With r2SCAN+D3(BJ)-ATM, we obtain for SrZnOTe in P63mc (-0.75% biaxial strain in the (10-10) plane) an average high-frequency dielectric constant of 5.472 and a polarization-averaged long-wavelength refractive index of 2.339.
Calculations on Ca4MgZnP2As2 in Cm with DFT-PBEsol (remark: doubtful) yield an average high-frequency dielectric constant of 9.579 and a polarization-averaged long-wavelength refractive index of 3.095.
Calculations on Rb6OTe2 in Fm-3m, cubic with r2SCAN+D3(BJ)-ATM yield an average high-frequency dielectric constant of 3.885, a polarization-averaged long-wavelength refractive index of 1.971 and a Δn (ne − no) of 0.000.
Calculations on ordered Ga2Si0.5Ge1.5O7 in R-3m, rhombohedral with DFT-PBEsol (remark: doubtful) yield an average high-frequency dielectric constant of 4.824 and a polarization-averaged long-wavelength refractive index of 2.196.
With DFT-r2SCAN, we obtain for the hafnium zirconium sulfide Hf2ZrS6 in Cm, monoclinic an average high-frequency dielectric constant of 8.662 and a polarization-averaged long-wavelength refractive index of 2.943.
Calculations on Rb2ThBr2I4 in C2/m (on the lattice of Cs2ThBr2I4) with DFT-PBEsol yield an average high-frequency dielectric constant of 3.561 and a polarization-averaged long-wavelength refractive index of 1.887.
Calculations on CsYIn2I4Br2 in P1 with DFT-r2SCAN yield an average high-frequency dielectric constant of 3.851 and a polarization-averaged long-wavelength refractive index of 1.962.
Calculations on LuZnPO in R-3m, rhombohedral (uniaxial strain ∥ [1-100]: -2.4%) with DFT-PBEsol (remark: doubtful) yield an average high-frequency dielectric constant of 8.872 and a polarization-averaged long-wavelength refractive index of 2.978.
Calculations on ordered CuAl0.5Ga0.5S0.5Te1.5 in P1, triclinic with DFT-r2SCAN (remark: doubtful) yield an average high-frequency dielectric constant of 9.360 and a polarization-averaged long-wavelength refractive index of 3.059.
Calculations on the indium gallium phosphide InGa5P6 in P31m, trigonal with DFT-PBEsol (remark: doubtful) yield an average high-frequency dielectric constant of 10.52, an isotropic average of the lattice thermal conductivity tensor at room temperature of 52.78 W m-1 K-1, a 300 K lattice thermal conductivity (LTC) transverse to the c axis of 53.07 W m-1 K-1, a phonon thermal conductivity along the c-axis at room temperature of 52.21 W m-1 K-1, a mean phonon thermal conductivity κph at room temperature, excluding phonon-isotope scattering of 55.10 W m-1 K-1 and a polarization-averaged long-wavelength refractive index of 3.243.
Calculations on AgAuSrSnCl6 in R3, rhombohedral with DFT-r2SCAN yield an average high-frequency dielectric constant of 3.636 and a polarization-averaged long-wavelength refractive index of 1.907.
With DFT-PBEsol, we obtain for ordered Mg0.6Zn0.4Se0.4Te0.6 in R3m, rhombohedral (remark: doubtful) an average high-frequency dielectric constant of 6.580 and a polarization-averaged long-wavelength refractive index of 2.565.
With DFT-r2SCAN, we obtain for AgAlSiTe4 in I-4, tetragonal an average high-frequency dielectric constant of 8.418 and a polarization-averaged long-wavelength refractive index of 2.901.
Calculations on the strontium titanium tin oxide Sr3Ti2SnO9 in P-3m1, trigonal with AK13 yield an average high-frequency dielectric constant of 4.788, a polarization-averaged long-wavelength refractive index of 2.188 and a Δn (ne − no) of -0.023.
With DFT (LDA), we obtain for BaYSe2F in P4/mmm an average high-frequency dielectric constant of 5.835, a polarization-averaged long-wavelength refractive index of 2.416 and a Δn (ne − no) of -0.399.
With r2SCAN+D3(BJ), we obtain for CaMg2Al2N4 in Cm an average high-frequency dielectric constant of 4.772 and a polarization-averaged long-wavelength refractive index of 2.185.